Pb2Bi2Se5 (P-3m1): calculated and measured properties

Lattice constant c. Calculations give 16.88 Å with r2SCAN+rVV10 and 16.76 Å with rev-vdW-DF2. In the lab it is 16.42 Å (Pb2Bi2Se5 type).

Lattice constant a. Calculations give 4.247 Å with rev-vdW-DF2 and 4.227 Å with r2SCAN+rVV10. Experiment gives 4.22 Å (Pb2Bi2Se5 type).